Be2CdZnTe4 (space group P3m1) was studied in SevenNet-0 (machine-learned potential), where its atomic volume equals 28 Å3/atom.
W2MoGeC4 (space group P3m1) was studied in HSE12s+SOC, where its atomic volume equals 12 Å3/atom.
Within r2SCAN+rVV10, TiCu2 (space group Cmcm) is found to have an atomic volume of 13 Å3/atom.
GaBAl4N6 (space group Cm) was studied in r2SCAN+D3(BJ)-ATM, where its atomic volume equals 10 Å3/atom.